| compound | symmetry | system | method | remark | result |
|---|---|---|---|---|---|
| Tm15H4O15F11 | P3m1, trigonal | - | HSE06 | 4f levels left out | calculated Eg 5.40 eV |
| Ni8CaF24 | R32, rhombohedral | - | r2SCAN | - | cell volume per atom 11.8 Å³/atom |
| ZrSc4C2N3 | R-3m, rhombohedral | spin-orbit: if heavy | linear response in r2SCAN | - | total EPC strength 0.26 |
| Ga2Mg2SrN4 | P4/m, tetragonal | - | HSE06 | - | calculated minimum vertical gap between the valence and conduction bands 2.87 eV |